Calculated properties

Formula & Case & Functional & Remark & Shortest W–F bond length [Å] & Largest bonded W–F distance [Å] & Shortest adsorbate–surface W–O distance [Å] & W-O bond length to surface (max) [Å] & Perpendicular height above the outermost heavy atom of the adsorbate-free substrate [Å] \\
\hline
bare (010) face of beta-Ga$_2$O$_3$ & W atom (in F5W; bonded to 5 F, and to 2 O of the surface) of reacted WF6 (split into F5W (on Ga and O) and F (on Ga)), surface coverage 0.73 nm⁻² & r²SCAN+rVV10 & the surface is metastable, as it has a lower form; other products may be lower & 1.83 & 2.28 & 1.81 & 1.97 & 1.6 \\